r2SCAN+U+rVV10 run on PbCu2O3 (space group Pmmn, orthorhombic) finished: lowest optical vibration = 31 cm⁻¹
r2SCAN run on Ta2VO6 (space group P4_2/mnm, tetragonal) finished: lowest optical vibration = 47 cm⁻¹